PBEsol on r2SCAN geometries predicts that diffusion of interstitial Mo in hafnium carbide [Fm-3m] (remark: not checked against measurements) has a migration energy for three-dimensional diffusion of 0.66 eV and a solution energy at the highest saddle point, relative to bulk Mo of 10.63 eV.